1. gaseous GeCl2(NCMe), name: (acetonitrile)dichlorogermanium: ωB97M-V//ωB97X-D3(BJ) Ge 4p share of the extra electron's orbital in the fragmented anion 85 %, Cl 3p share of the extra electron's orbital in the fragmented anion 12 %, root-mean-square radius of the extra electron's orbital in the fragmented anion 1.9 Å
2. gaseous GeMe3(O2CH), name: (formato)trimethylgermane: ωB97M-V//ωB97X-D3(BJ) (remark: the ion is at best metastable) Ge 4p share of the extra electron's orbital in the fragmented anion 66 %, C 2p share of the extra electron's orbital in the fragmented anion 11 %, H 1s share of the extra electron's orbital in the fragmented anion 9 %, Ge 4s share of the extra electron's orbital in the fragmented anion 9 %, root-mean-square radius of the extra electron's orbital in the fragmented anion 1.9 Å